Calculated properties

| crystal | symmetry | system | theory | WF [eV] |
|---|---|---|---|---|
| Pt₅Al | C2/m, No. 12 | (100) face, 5.7 Å thick | DFT-PBEsol | 5.5 |
| Rb₂TaCl₆ | Fm3̄m, No. 225 | (111) face, 5.7 Å thick | DFT (r2SCAN) | 3.3 |
| TaTe₅ | Cmcm, No. 63 | sheet, 1-layer-thick film | r²SCAN+D3(BJ) | 4.1 |
| RuBiAs | P2₁/c, No. 14 | (010) face, 9.7 Å thick | r²SCAN+SOC | 4.4 |